Simulation summary

We ran optB88-vdW on cubic perovskite SrZrO3 and found that its calculated direct band gap is 3.657 eV.
We ran PBEsol0 on chalcopyrite CuAlS2 (on the lattice of CuGaS2) and found that its calculated direct band gap is 3.703 eV. In the lab, unstrained CuAlS2 (chalcopyrite, I-42d) shows a band gap of 3.5 eV (298 K).
When wurtzite ZnO [P63mc] is calculated with HSEsol, the calculated direct band gap is 2.286 eV. As measured, ZnO (P63mc) has a band gap of 3.2 eV (300 K).
We ran r2SCAN+rVV10 on rhombohedral PbZnS2 [#166] and found that its calculated direct band gap is 1.280 eV.
When hexagonal W3MoSe8 [#187] (+1% uniaxial strain along [11-20]) is calculated with HSE06@PBE, the calculated direct band gap is 1.854 eV.
We ran GLLB-SC on tetragonal BaSrHf2O6 [#123] (+2% biaxial strain in the (100) plane, other dimensions held) and found that its calculated direct band gap is 6.766 eV.
We ran WC on trigonal PbCd2Te3 [#156] (on the lattice of HgCd2Te3) and found that its calculated direct band gap is 1.295 eV.
We ran hybrid DFT (HSE06) on tetragonal Rb2Cd2Cl3I3 [#115] (on the lattice of Cs2Cd2Cl3I3) and found that its calculated direct band gap is 1.841 eV.
When rhombohedral Bi2Se3 [R-3m] is calculated with PBE+D3, the calculated direct band gap is 0.201 eV. As measured, it has a band gap of 0.27 eV (tetradymite, 298 K).
When Sc2Ge2Se5 [P-3m1] is calculated with hybrid DFT (HSE06), the calculated direct band gap is 1.202 eV.
When orthorhombic ZnSiO3 [#44] is calculated with hybrid DFT (HSE06), the calculated direct band gap is 4.519 eV.
We ran HSE06@PBE on rhombohedral Ru4SnSi3 [#146] (remark: doubtful: the step to a band edge, which was taken from another method's bands, may not hold here) and found that its calculated direct band gap is 0.265 eV.